compound & symmetry & case & method & remark & result \\
\hline
single Fe atom on freestanding pristine monolayer 1T-ZrS2 & - & adatom at its adsorption site, supercell with 48 sheet atoms & r2SCAN+rVV10 & - & absolute HOMO level on the vacuum scale, atom side -5.88 eV; LUMO energy relative to the vacuum level on the atom's side -5.01 eV \\
amorphous indium gallium zinc oxide with an atomic ratio of In:Ga:Zn = 1:3:2 & - & Ga atom (bonded to 4 O; 3.73 Å from the defect) at interstitial H (charge -1; as H on metal; nearest metals Zn at 1.7 Å, Zn at 1.7 Å, Ga at 2.8 Å, Ga at 3.0 Å and Ga at 3.4 Å) & HSE06 on r2SCAN geometries & such values missed their lab check; a learned potential made the glass; usually not the lowest form at this charge & NQCC C_Q for Ga-71 16.5 MHz \\
GeSi3 & P-4m2 & S on Ge's site, an ordered alloy & HSE06 & a less sure level; a charge may not be stable; this method missed its lab check on levels & E_ZPL (electron capture, initial charge +2) 0.51 eV; relaxation energy for electron capture in charge state +2 0.05 eV; luminescence peak if a centre of charge +2 captures an electron radiatively 0.46 eV; free-to-bound emission linewidth at 300 K (electron capture in charge state +2) 0.12 eV \\
SiO2 on Si0.75Ge0.25(001) strained to the silicon lattice & - & Si dangling bond (backed by two Si and one Ge, a model of the Pb1 centre) near the interface, 1.0 Å into the Si0.75Ge0.25 from interface 1, total charge 0, reaction: Si-H + HF → Si-F + H2 & HISS & one path at one site in one model; the products have a lower arrangement; not checked against measurements & barrier height for the reverse reaction 1.70 eV \\
a-SiO2 with 4.1 surface OH sites per nm² & - & band of the Si-O stretch of OH bonded to Si (mixed with the motion of the slab's own bonds; bend of OH bonded to Si; one mode per cell) at the reacting site after the step O-H* + O-SiCl3* → (O)2SiCl2* + HCl (earlier: SiCl4 binds at O-H and loses Cl as HCl), simulation cell of 1.5 nm² & rev-vdW-DF2 & one small patch, and a learned potential made the glass; the product may have lower forms & average bond length for the stretching mode 1.613 Å \\
Sn(NMe2)4 adsorbed on bare anatase TiO2(101) & - & 0.52 intact molecules per nm² & HSE06-D3//r2SCAN+rVV10 & not checked against measurements & energy of adsorption, negative when adsorption is favorable -2.62 eV \\
cyclo[CH(SiCl3)CHCHCHCH] adsorbed on Si-terminated C49-TiSi2(021) (axes a < c < b) & - & - & r2SCAN+rVV10//rev-vdW-DF2 & the same calculation in rev-vdW-DF2 missed its lab check on binding energies & harmonic ΔG_ads at 200 °C, 10 Pa 0.14 eV; harmonic ΔG_ads at 300 °C, 10 Pa 0.45 eV; harmonic ΔG_ads at 400 °C, 10 Pa 0.75 eV \\
InGaZnO4 (amorphous, low density, 4.75 g/cm³) & - & H atom (neighbours Zn at 1.78 Å (which has 4 O), In at 1.84 Å (4 O); nearest O at 2.58 and 2.61 Å) at an O vacancy holding two H (charge 0; as two H on metals; the missing O was bonded to 2 In and 1 Zn; nearest metals In at 2.1 Å, In at 2.5 Å, Zn at 2.5 Å, Zn at 2.6 Å and Zn at 3.7 Å) & HSE06 on r2SCAN geometries & such values missed their lab check, which had only other elements; a learned potential made the glass & ²H quadrupole coupling C_Q (eQV_zz/h) 0.045 MHz; quadrupolar asymmetry parameter η_Q 0.69 \\
beta-Ga2O3 (C2/m) containing 3.2×10²¹ germanium atoms per cubic centimeter in place of 8.33% of its gallium atoms & - & neutral dopant in a periodic supercell, site coordinated by 4 O, undoped r2SCAN lattice parameters, C_s site symmetry, without SOC & LAK on r2SCAN geometries & the same calculation in HSE06 missed its lab check; another form is close in energy, and other methods may prefer it & Moss–Burstein shift from rigid-band filling of the pure host to the same electron concentration 1.893 eV; Drude effective mass of the dopant-free host with as many conduction electrons, modelled with rigid bands 0.587 m_0; unscreened plasma energy of the undoped host in the rigid-band approximation at the same electron concentration 2.73 eV \\
gaseous VO(NH2) & - & name: amidooxovanadium & r2SCAN-D4//ωB97X-D3(BJ) & not checked against measurements & vertical ionisation energy (VIE) 7.69 eV; adiabatic ionization potential 7.17 eV; EA_v 1.25 eV; adiabatic electron affinity 1.36 eV; anion VDE 1.38 eV \\
excess Al atom in non-crystalline Ir45Ta55 & - & relaxed from the largest voids, site-averaged & PBEsol on r2SCAN geometries & not checked against measurements; a learned potential made the glass & solution energy referenced to bulk Al -0.57 eV; insertion energy at the transition state of the easiest hop, with respect to bulk Al 0.88 eV \\
formation of tmm* and H* from CH3C(CH2)CH2* on the (10-11) surface of ruthenium & - & tmm: trimethylenemethane & harmonic transition-state theory on optB88-vdW//rev-vdW-DF2 & the same calculation in rev-vdW-DF2 missed its lab check on barriers & 200 °C forward rate constant, log10(k/s⁻¹) 9.0; 300 °C forward rate constant, log10(k/s⁻¹) 9.7; 400 °C forward rate constant, log10(k/s⁻¹) 10.1; log₁₀(k_−1/s⁻¹), reverse step, per site with θ = 1 for each reacting adsorbate, T = 300 °C 5.8 \\
Hf1 O4 Zr1 & P2_1 & C substituting for Zr (C_Zr), ordered alloy & DD-RSH-CAM & - & nearest-neighbour C–O distance, charge state +1 1.26 Å; displacement of C from the lattice site in charge state +1 1.29 Å; nearest-neighbour C–O distance, charge state 0 1.26 Å; displacement of C from the lattice site in charge state 0 1.30 Å; nearest-neighbour C–O distance, charge state -2 1.29 Å; displacement of C from the lattice site in charge state -2 1.65 Å \\
a single Ru adatom on Cu(100) & - & - & transition-state theory on r2SCAN+rVV10 & this method missed its lab check on barriers; the prefactor is assumed, and may be tenfold off & atomic exchange rate per path, adatom with surface atom, at 25 °C 0.30 s⁻¹; atomic exchange rate per path, adatom with surface atom, at 100 °C 130 s⁻¹; atomic exchange rate per path, adatom with surface atom, at 250 °C 130000 s⁻¹; atomic exchange rate per path, adatom with surface atom, at 400 °C 6e+06 s⁻¹ \\
gaseous Mo(NtBu)2(OH) & - & name: bis(tert-butylimido)(hydroxo)molybdenum & PBE0-D3(BJ)//ωB97X-D3(BJ) & not checked against measurements & vertical ionisation energy (VIE) 7.45 eV; adiabatic ionization potential 6.94 eV; EA_v 0.99 eV; adiabatic electron affinity 1.19 eV; anion VDE 1.21 eV \\
dissociative electron attachment to gas-phase GeH3(NH2) producing GeH3⁻ and NH2 & - & - & ωB97M-V//ωB97X-D3(BJ) & not checked against measurements & 0 K thermochemical threshold energy 1.89 eV \\